Formula, Functional, Remark, n-SBH [eV], p-SBH [eV]
orthorhombic YSi (111) on top of cubic CdTe (110), r2SCAN+rVV10 with HSE06 band edges, this method failed a lab check: a barrier's change between two metals on one substrate, 0.24, 1.05